HSE06 gives a (001)-oriented surface of Sn<sub>4</sub>S<sub>5</sub> (I4/m) (11.1 Å thin film) a calculated E<sub>gap</sub> of 0.00 eV.
TASK gives a (100)-oriented surface of La<sub>2</sub>Au<sub>2</sub>Ga (P4/mbm) (11.8 Å thin film) a workfunction of 2.19 eV.
PBEsol gives Rh substituting for Zn in zinc-blende ZnS (F-43m) (12.5% Rh) (remark: doubtful) a total spin moment m<sub>s</sub> of the cell of 0.469 μ_B and a largest atomic spin magnetic moment of 0.242 μ_B.
r2SCAN gives a neutral vacancy on the Mo sublattice (site 1 of 2) in Ti<sub>3</sub>Mo<sub>2</sub>Al<sub>2</sub>C<sub>3</sub> (R3m) (40-atom simulation cell) an avg. 1NN radial relaxation around the defect (+ outward, − inward) of 0.023 Å and a largest displacement magnitude among host-lattice atoms of 0.081 Å.
LDA predicts that ordered Ta<sub>0.25</sub>Nb<sub>0.75</sub>Pd<sub>2</sub> (Immm) (remark: doubtful: it includes the strain energy of another functional's geometry) has a mixing energy relative to TaPd<sub>2</sub> and NbPd<sub>2</sub> in the I4/mmm structure of 0.279 meV/atom.
r2SCAN gives a (11-20)-oriented surface of YAuSi (P-6m2) (6.4 Å thin film) a γ<sub>surf</sub> of 1.53 J/m2.
PET-OMat-S (machine-learned potential) predicts that a neutral vacancy on the Mo sublattice (site 1 of 2) in Mo<sub>2</sub>VSnS<sub>8</sub> (P3m1) (36-atom host supercell, chemical potentials taken from the elemental phases) (remark: doubtful: it includes the strain energy of another functional's geometry) has a formation energy of 5.80 eV.
rev-vdW-DF2 predicts that ordered Si<sub>0.5</sub>Ge<sub>0.5</sub>SbSe<sub>3</sub> (R3) has a formation enthalpy of -0.29 eV/atom.